Calculated properties

r2SCAN gives an In atom (bonded to 5 O; 3.43 Å from the defect) at an O vacancy (charge 0; the missing O was bonded to 2 In and 1 Ga; nearest metals In at 1.7 Å, In at 1.8 Å, Ga at 2.2 Å, Ga at 2.9 Å and In at 3.4 Å) in low-density a-InGaZnO4 model with ρ = 5.24 g·cm⁻³ (remark: not checked against measurements; a learned potential made the glass; with the core hole its sign may differ) an initial-state In 1s binding-energy shift (relative to its element's mean in the defect-free film) of 0.27 eV and an initial-state In 1s binding-energy shift (relative to the same atom without the defect) of -0.10 eV.